| formula | symmetry | case | functional | remark | result | experiment |
|---|---|---|---|---|---|---|
| orthorhombic AgSrDyS3 | No. 62 | temperature: 300 | Boltzmann equation in PET-OMat, on a structure that the potential relaxed and DFT didn't | - | direction-averaged lattice thermal conductivity at room temperature from the phonon BTE with a machine-learning interatomic potential 0.92 W/m·K; phonon thermal conductivity in the direction of highest conductivity at room temperature from Boltzmann transport calculations with an ML potential 1.60 W/m·K; lattice thermal conductivity along the least conductive direction at room temperature (BTE, machine-learned potential) 0.57 W/m·K; lattice thermal conductivity anisotropy ratio κ_max/κ_min at room temperature (BTE, machine-learned potential) 2.80; orientation-averaged phonon thermal conductivity at room temperature excluding phonon-isotope scattering (BTE with MLIP force constants) 0.92 W/m·K; phonon ⟨Γ/ω⟩ at room temperature (MLIP, BTE) 4.80 % | - |
| monoclinic TiV5N3 | No. 8 | - | r²SCAN | - | volume 10.6 Å³/atom | - |
| pseudowollastonite (CaSiO3) | No. 15 | - | PBE0 | - | calculated direct band gap 7.27 eV; D_calc 2.90 g/cm^3; formation energy ΔEcp relative to the most competing phases 19 meV atom⁻¹ | CaSiO3 (wollastonite, P-1): density = 2.91 g/cm³ |
| Sr3Mg2CdZn3Sb6 | P3m1 | - | r²SCAN | - | calculated direct band gap 0.26 eV | - |
| CdSbP | P41 | (001) surface | r²SCAN | - | E_surf 0.29 J m-2 | - |
| cubic SmPd2Bi | No. 225 | - | r²SCAN | 4f moments left out | magnetization M 0.00 Bohr magnetons per atom | - |
| monoclinic Na2PrAsSeS3 | No. 4 | - | HSE06 | 4f levels left out | calculated direct band gap 2.11 eV; calculated Eg^SOC 1.92 eV | - |
| CsAlS2 | C2/c | (130) surface | r²SCAN | - | E_surf 0.20 J m-2 | - |
| hexagonal ScBC | No. 194 | (10-13) face | r²SCAN | - | work function φ 3.42 eV | - |
| orthorhombic SrIn2AsP | No. 62 | - | r2SCAN+rVV10 | - | volume 27.1 Å³/atom | - |
| orthorhombic TmCoH3 | No. 63 | - | Boltzmann equation in r2SCAN | without scattering by spins | smallest principal value of the lattice thermal conductivity tensor at room temperature calculated with the r²SCAN functional 15.22 W/m·K; isotropic average of the lattice thermal conductivity tensor at room temperature (Boltzmann transport, r2SCAN meta-GGA) 20.56 W/m·K | - |
| tetragonal MgPdAs | No. 139 | (1 1 4) face | GGA-PBEsol | - | work function φ 4.26 eV | - |
| orthorhombic InSbS | No. 62 | - | r2SCAN+rVV10 | - | magnetization M 0.00 Bohr magnetons per atom | - |
| orthorhombic Cr2O3F | No. 38 | - | r²SCAN | - | bulk modulus K 212 GPa | - |
| Mg2Ga2(CN2)5 | P-1 | - | r2SCANh, of the electrons alone, at long wavelengths | - | double refraction 0.590; refractive index 1.904 | - |
| rhombohedral Mg2Re2Te5 | No. 148 | - | r²SCAN | - | magnetization M 0.00 Bohr magnetons per atom | - |
| Ge3Te2Se | P-3m1 | - | r2SCAN+rVV10 | without spin-orbit coupling | calculated band gap 0.15 eV | - |
| hexagonal HgWS2 | No. 187 | - | r2SCAN+rVV10 | - | bulk modulus K 52 GPa | - |
| zinc-blende GaP | F-43m | (311) surface | r2SCAN+rVV10 | may be polar | E_surf 1.29 J m-2 | GaP (F-43m): surface energy = 2 J/m² (single crystal, (111) face, indentation bend fracture) |
| hexagonal Au3Si4P4H | No. 186 | - | r²SCAN | with spin-orbit coupling | formation energy ΔEcp relative to the most competing phases 31 meV atom⁻¹ | - |
| Hf2Mo2C3 | C2/m | - | r²SCAN | - | magnetization M 0.00 Bohr magnetons per atom | - |
| Cs4BeBiAs | P21/m | (10-2) surface | r2SCAN+rVV10 | - | E_surf 0.26 J m-2 | - |
| monoclinic V3(O2)F13 | No. 11 | - | r2SCAN+U+rVV10 | - | bulk modulus K 16 GPa | - |
| trigonal Au2Cd3 | No. 164 | (02-21) face | r2SCAN+rVV10 | perhaps lowered by a distortion | E_surf 0.97 J m-2 | - |